compound; space group; case; method; remark; result
AgCu5Zn4; P4/mmm; Au substituting for Ag, 1 in 4; vdW-DF2; doubtful; density of states within about 0.4 eV of the Fermi level 0.267 states/eV per atom
GeSi7; P-4m2; Co at the Si position (CoSi) (site 3 of 4), site fraction 1/28; LDA; doubtful: it includes the strain energy of another functional's geometry; substitution energy 1.45 eV
Ni4GeSi; Pmn2_1; (100) face, 5.6 Å thick film; PBEsol; -; work function 4.95 eV
Ti4CuBi2; I4/mcm; -; PBEsol; without LO-TO splitting; highest zone-center phonon frequency 322 cm⁻¹